Simulation summary

Crystal & Space group & Theory & Remark & Result \\
\hline
CdBaF$_{4}$ & Cmc2$_{1}$, orthorhombic & r²SCAN+D3(BJ)-ATM & - & hole effective mass (harmonic mean over directions) 1.991 m₀ \\
LaSbO$_{4}$ (lanthanum orthoantimonate) & I4$_{1}$/a, tetragonal & rMS-RPBEl & doubtful & hole effective mass (harmonic mean over directions) 1.482 m₀ \\
CaPb2I6 & C2/m & mBJ & - & hole effective mass (harmonic mean over directions) 0.911 m₀ \\
Al6As5Sb & P-4m2 & DFT (r2SCAN) & doubtful & hole effective mass (harmonic mean over directions) 0.300 m₀ \\
Mg2WO5 & Cmcm & rMS-RPBEl & - & hole effective mass (harmonic mean over directions) 1.891 m₀ \\
Rb$_{3}$ClBr$_{2}$ & P-3m1, trigonal & TM & - & hole effective mass (harmonic mean over directions) 1.806 m₀ \\
ordered SrS$_{0.25}$Se$_{0.75}$ & Pmmm, orthorhombic & TASK & - & hole effective mass (harmonic mean over directions) 0.588 m₀ \\
Pb4Sn2SeSTe4 & C2 & r²SCAN+rVV10 & doubtful: the gap is so narrow that the bands may be inverted & hole effective mass (harmonic mean over directions) 0.079 m₀ \\
BiHgOSe & C2, monoclinic & DFT (PBEsol) & - & hole effective mass (harmonic mean over directions) 0.923 m₀; G$_{VRH}$ 19.27 GPa; Young's modulus (Voigt–Reuss–Hill average) 48.81 GPa; isotropic Poisson ratio (VRH) 0.267; longitudinal acoustic velocity (polycrystalline average) 2.512 km s⁻¹ \\
In5GaAsP3Sb2 & P1 & DFT (r2SCAN) & doubtful: the gap is so narrow that the bands may be inverted & hole effective mass (harmonic mean over directions) 0.069 m₀ \\
HgMg$_{4}$Se$_{2}$Te$_{3}$ & Imm2, orthorhombic & AM05 & - & hole effective mass (harmonic mean over directions) 0.413 m₀ \\
CdNaSb & P6$_{3}$/mmc, hexagonal & rSCAN & - & hole effective mass (harmonic mean over directions) 0.086 m₀ \\
BiCdInBr$_{2}$Cl$_{4}$ & C2, monoclinic & DFT (r2SCAN) & - & hole effective mass (harmonic mean over directions) 0.825 m₀; highest phonon frequency at q = 0 for the cell used in the calculation 226.1 cm^-1; formation energy referenced to the P312 phases of InCdBiCl$_{6}$ and InCdBiBr$_{6}$ -0.252 meV/atom \\
ordered Cs$_{0.75}$K$_{0.25}$H & Cmmm, orthorhombic & AM05 & doubtful & hole effective mass (harmonic mean over directions) 0.726 m₀ \\
AgCuSrSiSSe$_{3}$ & P1, triclinic & DFT (r2SCAN) & - & hole effective mass (harmonic mean over directions) 0.616 m₀ \\
YCuBaSe$_{3}$ & P2$_{1}$/m, monoclinic & DFT (PBEsol) & doubtful & hole effective mass (harmonic mean over directions) 0.735 m₀ \\
CuAgB2O4 & C2 & DFT (LDA) & - & hole effective mass (harmonic mean over directions) 2.139 m₀ \\
PbPt$_{2}$Ti$_{2}$Si & P-4m2, tetragonal & DFT (r2SCAN) & - & hole effective mass (harmonic mean over directions) 0.624 m₀ \\
SnMoS$_{4}$ & I-4, tetragonal & DFT (r2SCAN) & doubtful: the gap is so narrow that the bands may be inverted & hole effective mass (harmonic mean over directions) 0.300 m₀ \\
Hf$_{2}$GePtS$_{8}$ & C2/m, monoclinic & mTASK & doubtful & hole effective mass (harmonic mean over directions) 0.857 m₀ \\
SrNa$_{2}$AsF & P4/mmm, tetragonal & AK13 & doubtful & hole effective mass (harmonic mean over directions) 0.470 m₀ \\
AuCaBaAs & F-43m, cubic & mTASK & - & hole effective mass (harmonic mean over directions) 0.264 m₀ \\
HgZn2S3 & R3m & AM05+U & - & hole effective mass (harmonic mean over directions) 0.391 m₀ \\
ZnMg$_{3}$S$_{2}$Te$_{2}$ & C2, monoclinic & PBEsol+D3(BJ)+U & - & hole effective mass (harmonic mean over directions) 0.574 m₀ \\